First-principles data

compound; case; theory; remark; result
Al₂O₃(0001) (α phase, clean surface); Al atom (bonded to 3 N, and to 3 O of the surface) of intact adsorbed Al(NMe2)3, surface coverage 0.73 nm⁻²; r2SCAN+rVV10; partly dissociated, with a bond stretched by over 18%; "Al–N bond length 2.13 Å; aluminum–oxygen bond distance to the surface 1.97 Å; z − z(top heavy atom of the adsorbate-free surface) 1.2 Å"
w-AlN; Alᵢ, charge state +3, Cs symmetry; HSE06 at r2SCAN's lattice; -; smallest bond length r(Al–N) at the defect centre 1.824 Å